DFT results

LiHf$_{20}$Ag$_{3}$Sn$_{12}$ in P-31m, No. 162; DFT-r2SCAN; magnetic moment per atom 0.00 μ_B/atom
YMg$_{10}$Ag$_{2}$(131) slab in Fmmm, No. 69; DFT-r2SCAN; surface formation energy 0.91 J/m²
TiVO$_{3}$ in R3c, No. 161; DFT-r2SCAN; ΔH$_{f}$ -2.98 eV atom⁻¹
Ga$_{4}$TiO$_{8}$(20-1) slab in C2/m, No. 12; the study of adsorption in HSE06+D4 (starting from r2SCAN's structures); hydrogen adsorption energy E$_{ads}$ at the HSE06-D4 level -0.20 eV
U16Co24Si7 in P-3m1, no spin; DFT-r2SCAN; ρ$_{calc}$ 13.74 g/cm3; cohesive energy 5.26 eV atom⁻¹; total density of states (TDOS) at E$_{F}$ 1.624 per eV per atom
ordered Mg$_{0.6}$Hg$_{0.4}$Se in Imm2, No. 44; G0W0@r2SCAN (with r2SCAN's spin-orbit coupling added); calculated min. direct gap (G0W0, incl. SOC) 2.19 eV; calculated difference between the direct and fundamental band gaps (G0W0+SOC) 0.00 eV
BaN₂Ti in P4/nmm, #129; DFT-r2SCAN; minimum swap energy ΔE$_{swap}$ over pairs of unlike atoms 4.73 eV
MgGa2SnN4 in I-42m; DFT-r2SCAN; ΔH$_{f}$ -0.53 eV atom⁻¹
Sc$_{2}$Zr$_{5}$O$_{13}$ in R3, No. 146; DD-RSH-CAM with spin-orbit coupling; calculated bandgap difference (lowest direct − fundamental, DD-RSH-CAM) 0.01 eV
Ti$_{8}$C$_{3}$N$_{4}$ in C2/m, No. 12, slab: large; RPBE; E$_{ads}$(F) from RPBE -1.423 eV
NaMgP in P4/nmm, No. 129; DFT-r2SCAN; compression modulus 41 GPa
Sc$_{3}$Zr$_{2}$N$_{4}$ in R-3m, No. 166; DFT-r2SCAN; magnetic moment per atom 0.00 μ_B/atom